Calculated properties

Crystal & Space group & Functional & G [GPa] & Elastic modulus [GPa] \\
\hline
cubic VW intermetallic & Fd-3m, no. 227 & r2SCAN meta-GGA & 65 & 179 \\
Rh4Ga2Al3 & I4/mmm & r2SCAN meta-GGA & 73 & 195 \\
Sc5InN5 & P4/mmm & DFT (PBEsol) & 84 & 208 \\
tetragonal TaGeAs & P4/nmm, no. 129 & DFT-LDA & 105 & 262 \\
triclinic La₇BiNi₈O₁₆(O₂)₈ & P1, no. 1 & r2SCAN+U & 45 & 119 \\
hexagonal copper beryllium germanide Cu₁₃Be₃Ge₂ & P-6m2, no. 187 & r2SCAN meta-GGA & 43 & 117 \\
MgHgGe2P4 & I-4 & r2SCAN+rVV10 & 37 & 96 \\
tetragonal Li₂CdSiS₄ & I-42m, no. 121 & r2SCAN+rVV10 & 17 & 42 \\